At the B2GP-PLYP-D3(BJ)//ωB97X-D3(BJ) level, gaseous Fe(CO)3(thf)⁺ (quartet, cation of: tricarbonyl(tetrahydrofuran)iron) (remark: a ground state's spin is unsure) shows an E_elec(S = 1/2) − E_elec(S = 3/2) of -0.03 eV.

According to DD-PBE0 on HSE06 geometries, Al on Si's site next to Cl on C's site in 4H-SiC (space group P63mc) (4H polytype, charge +1, spin 1/2, on the hexagonal site of C and the hexagonal site of Si, about Cs symmetry, nucleus: Cl with 3 Si at 2.24 to 2.48 Å and 1 Al at 2.30 Å, part of the defect, 2.48 Å from the atom with the most spin) (remark: the isotropic part lacks core polarization) has a ³⁵Cl isotropic hyperfine coupling constant of 71.6 MHz and an anisotropic ³⁵Cl hyperfine parameter b (A∥ = a + 2b) of 1.92 MHz.

According to optB88-vdW//rev-vdW-DF2, the reaction Mo(C6H6)* → Mo(cyclo[CCHCHCHCHCH])* + H* on Mo(321) (remark: the same calculation in rev-vdW-DF2 missed its lab check; an adsorbate's ring lies on the surface, and has nearly left its metal; the barrier may be too low, as DFT didn't follow the whole path) has an Ea from the adsorbed reactant of 0.76 eV.

According to DFT-r2SCAN, a Zn atom (bonded to 4 O; 3.50 Å from the defect) at an O vacancy (charge +2; the missing O was bonded to 1 Ga and 3 Zn; nearest metals Zn at 2.1 Å, Ga at 2.3 Å, Zn at 2.5 Å, Zn at 2.7 Å and Zn at 2.9 Å) in a-GaZnO (Ga:Zn = 1:2) (remark: not checked against measurements; a learned potential made the glass; includes a lasting rearrangement of the glass; without the cell's charged background, about 0.2 eV higher per unit of positive charge; with the core hole its sign may differ) has a Zn 1s binding energy shift without final-state effects, relative to the Zn average in the defect-free film of -0.10 eV and a Zn 1s binding energy shift in the initial-state approximation, relative to the same atom without the defect of 0.02 eV.

At the r2SCAN with HSE06 band edges level, Mn in an interstitial position in zinc-blende aluminium phosphide (remark: a lower state may be missing) shows a zero-phonon line for hole capture in charge state +1 of 1.40 eV, a relaxation energy for hole capture in charge state +1 of 0.22 eV, an avg. phonon energy (h⁺ capture at q = +1) of 44 meV, a lower limit on the Huang–Rhys factor for hole capture by a center of charge +1 of 5.0, a classical activation barrier to radiationless hole capture at a centre of charge +1 of 1.56 eV and an emission FWHM at 300 K for hole capture in charge state +1 of 0.28 eV.

According to transition-state theory on RPBE with PBEsol's prefactor, an In adatom on Pd(111) (remark: the same calculation in r2SCAN+rVV10 missed its lab check on barriers; the slab's magnetism may be an artefact; only a scale, as the barrier is under 3 kT) has a single-path hopping rate in the most favorable direction at 100 °C of 1.1e+11 s⁻¹, a single-path hopping rate in the most favorable direction at 250 °C of 2.3e+11 s⁻¹ and a single-path hopping rate in the most favorable direction at 400 °C of 3.4e+11 s⁻¹.

At the PBEsol ΔSCF on r2SCAN+rVV10 geometries level, a Cl atom (in Cl3Zr; bonded to Zr) of reacted ZrCl4 (split into Cl3Zr (on Ga and O) and Cl (on Ga)) on β-Ga2O3 (010) surface without adsorbates (coverage 0.73 per nm²) (remark: its lab check passed, but had no case like this; the surface is metastable, as it has a lower form; other products may be lower) shows a Cl 2p3/2 binding energy (referenced to the vacuum level of the adsorbate-free surface, calibrated to one measured line) of 203.72 eV.

According to DFT-PBEsol, the band of the O-H stretch of weakly hydrogen-bonded OH bonded to Si (the lower in wavenumber of 2 such; 3 modes per cell) at the reacting site before the step O-SiMe3* + Al2Me6 → O-Al2Me5* + SiMe4 (earlier: SiMe3(NMe2) binds at O-H and loses NMe2 as HNMe2) on OH-terminated α-cristobalite SiO2(101) with 4.9 single Si-OH groups per nm² (1.6 nm² cell) (remark: such values missed their lab check in r2SCAN+rVV10) has an intensity-weighted band center in the harmonic approximation of 3489 cm-1.

At the rev-vdW-DF2 level, cyclo[C(CH3)(CHC(CH3)(O))OSi] adsorbed on Rh(100) shows a shortest interfacial C–Rh bond, adsorbate C to surface Rh of 2.13 Å, a shortest interfacial O–Rh bond, adsorbate O to surface Rh of 2.02 Å, a shortest interfacial Si–Rh bond, adsorbate Si to surface Rh of 2.33 Å, a d_max(C-C) within the adsorbate of 1.51 Å, a maximum C-O bond length within the adsorbate of 1.44 Å and a C-Si bond length of the adsorbed species of 2.40 Å.

At the DFT-r2SCAN level, interstitial N next to a vacancy of Rh in Rh2Si (space group Pnma) (vacancy on the 4c Rh site whose nearest neighbor is Si at 2.47 Å) shows a relaxation volume in a 192-site supercell of 1.8 Å^3, a d_min(defect–Si) of 1.77 Å, a separation between the N defect and the vacancy center of 1.62 Å and a net atomic charge of the N defect atom from Bader analysis of -1.80 e.

According to r2SCAN molecular dynamics, the N primary knock-on atom (PKA) in hexagonal gallium(III) nitride (space group P63mc, hexagonal) (wurtzite structure, bonded to 4 Ga, 192-atom cell at 0 K, kicked along [0.11 0.08 -0.19 -1], 10° from pointing at a bonded neighbour, on a line that passes 0.3 Å from the Ga atom 1.9 Å ahead, one trajectory after a recoil of 32.6 eV) has an E_kin of the PKA at 2.66 fs of 26.62 eV, an E_kin of the PKA at 3.74 fs of 17.89 eV, an E_kin of the PKA at 5.52 fs of 3.19 eV, an E_kin of the PKA at 7.79 fs of 10.82 eV, an E_kin of the PKA at 11.63 fs of 16.08 eV and an E_kin of the PKA at 17.06 fs of 10.07 eV.

At the HSE06 on r2SCAN geometries level, an O vacancy holding one H (charge 0; as H on metal; the missing O was bonded to 1 In and 2 Zn; nearest metals Zn at 1.9 Å, In at 2.2 Å, Zn at 2.2 Å, In at 2.8 Å and Zn at 3.1 Å) in amorphous indium gallium zinc oxide with an atomic ratio of In:Ga:Zn = 2:1:3 (remark: not checked against measurements; a learned potential made the glass; it may ionize in a larger cell; this form is never the stable one in HSE06) shows an overall ESR hyperfine broadening from In, Ga and H nuclei (standard deviation σ) of 17.4 mT, a second-moment width √M2 of the full In, Ga and H ESR hyperfine envelope omitting the nucleus with the largest share of M2 of 15.1 mT and a spin participation number divided by the number of atoms in the cell (N ≈ 160) of 0.033.

According to HSE06 ΔSCF, an Al atom (bonded to 5 O at 1.81 to 2.05 Å; 1.8 Å from the defect's centre; 1.7 Å into the amorphous Al2O3 from the interface) at an O vacancy (charge +1; spin moment 1 μB; 0.1 Å into the amorphous Al2O3 from the interface) in a stack of amorphous ZrO2 on amorphous Al2O3 (remark: atoms' shifts narrowly missed their lab check; one small model of the interface; the mean of any spin-split line; atoms move off their sites; the defect has rebonded away from its first site; the frozen core made Al's shifts 12% off in test molecules) has an Al 2p binding energy shift relative to the average inside the defect-free amorphous Al2O3 of 0.51 eV.

According to r2SCAN with HSE06 band edges, As at the S position in cubic ordered ZnSe0.25S0.75 (space group P-43m, cubic) (an ordered alloy) (remark: this method missed its lab check) has a most positive stable charge state of 1 e and a lowest stable charge state of -1 e.

At the DFT-r2SCAN level, an O atom (bonded to 4 In; 3.52 Å from the defect) at interstitial H (charge +1; as a hydroxyl; nearest metals Zn at 2.3 Å, Zn at 2.4 Å, In at 2.5 Å, Zn at 2.5 Å and Zn at 2.6 Å) in a-InZnO (In:Zn = 1:2) (remark: not checked against measurements; a learned potential made the glass; without the cell's charged background, about 0.2 eV higher per unit of positive charge; with the core hole its sign may differ) shows an O 1s binding energy shift without final-state effects, relative to the O average in the defect-free film of -0.04 eV and an O 1s binding energy shift in the initial-state approximation, relative to the same atom without the defect of 0.01 eV.

At the TASK on r2SCAN geometries level, Nb-doped α-Ga2O3 (R-3c) with 6.25% of the Ga sites substituted (2.6×10²¹ cm⁻³) (periodic array of neutral dopants, at the undoped r2SCAN lattice, no spin-orbit coupling) (remark: not checked against measurements) shows a CB group velocity divided by that of the pristine host, corrected for supercell folding and taken at the level one electron per impurity atom would reach of 0.86, an unfolded conduction-band spectral weight at the Fermi level expected for one electron per dopant of 77 %, a relative Nb weight in conduction-band states at the one-electron-per-dopant filling level of 12 % and a percentage contribution of the replaced atom to the undoped conduction band, at the level it would fill to if each dopant gave one electron of 3.3 %.